When BiLuO₂ in #166 is calculated with PBEsol, the shear modulus is 42 GPa and the Young's modulus is 114 GPa.
When Sr2ScHf2ON4 in R3m is calculated with r2SCAN, the shear modulus is 125 GPa and the Young's modulus is 302 GPa.
When Ga₃Co₁₂Sc₂Y in #191 is calculated with r2SCAN, the volume is 13.7 Å³ per atom.
When a neutral O vacancy in Y3AuO6 in P-1 is calculated with r2SCAN, the change of the net moment by a vacancy is 0.00 μB.
When CuNi₂Co₃Te₂ in #156 is calculated with r2SCAN, the formation energy is 0.01 eV per atom.
We ran r2SCAN on Ag₄PbHgZn₄As₆O₂₄ (131̄) in #5 (remark: may be polar) and found that its surface energy is 0.60 J/m².
We ran r2SCAN on TlBa2Nb3O10 in Amm2 and found that its net magnetic moment is 0.00 μB per atom.
When Bi₂Sr₄Te in #122 is calculated with HSE06, the calculated least direct gap is 1.53 eV and the calculated band gap with spin-orbit coupling is 1.03 eV.
We ran r2SCAN on ThGa₂Na₂Si₃O₁₂ in #142 and found that its volume is 10.9 Å³ per atom.
When Sc5Ni2Sb in I4/mcm is calculated with r2SCAN, the mean energy of a set of vacancies is 1.22 eV.
We ran HSE06 on Li₃K₂₉Si₃₂ in #148 and found that its calculated least direct gap is 2.34 eV.
We ran r2SCAN on NiCo₉Fe₅Si₅ in #31 (remark: the magnetic order is undecided) and found that its net magnetic moment is 1.44 μB per atom.